* CsRbS [R-3m, no. 166]: PBEsol atomic volume 40.1 A^3/atom
* CsRbBr2F2 [I4mm], at 1 GPa: LDA atomic volume 25.6 A^3/atom